Calculated properties

Ir2AlSi (P4/mmm) was studied in r2SCAN, where its magnetic moment per atom equals 0.00 μB/atom.
RbYPt4 intermetallic (R-3m, #166) was studied in r2SCAN, where its magnetic moment per atom equals 0.00 μB/atom.